Calculations on Ge7C in C2/m with r2SCAN+rVV10 yield a density of states within about 0.4 eV of the Fermi level of 0.084 states/eV per atom. Calculations on a neutral Ru vacancy (site 1 of 2) in orthorhombic TiRu2IrO8 in #35 (24-atom supercell) with LAK yield a density of states within about 0.4 eV of the Fermi level of 0.568 states/eV per atom. With r²SCAN, we obtain for rhombohedral Mo2As2O (0001) in #166 (18.9 Å thick film) a computed band gap of 0.00 eV. Calculations on Hf3C2N in Immm with LDA (remark: doubtful: it includes the strain energy of another functional's geometry) yield an energy of mixing from HfN and HfC in the Fm-3m structure of -59.88 meV/atom. Calculations on a neutral interstitial C atom in tetragonal ruthenium dioxide in #136 (oxygen-rich, 24 atoms/cell) with SevenNet-l3i5 (machine-learned potential) yield a formation energy of 2.21 eV. With GGA-PBEsol, we obtain for monoclinic AuCu2Sn3 in #12 a density of states within about 0.4 eV of the Fermi level of 0.344 states/eV per atom. With LDA, we obtain for rhombohedral ordered In0.5Ga0.5S in #160 an electron effective mass of 0.14 m_e. With GGA-PBEsol, we obtain for neutral As on the B site in a sheet of boron arsenide (32-atom supercell) (remark: doubtful) an ionization potential of 5.28 eV.